Computed values

gas-phase ion-pair formation e⁻ + SiMe2 → SiMe⁺ + CH3⁻ + e⁻ by PBE0-D3(BJ)//ωB97X-D3(BJ) (remark: not checked against measurements) -> minimum energy thermochemically required for the reaction at 0 K 10.23 eV
ionizing electron–Te(SiH3) collision yielding SiH3⁺ + Te + 2e in the gas phase by r2SCAN-D4//ωB97X-D3(BJ) (remark: not checked against measurements) -> minimum energy thermochemically required for the reaction at 0 K 10.95 eV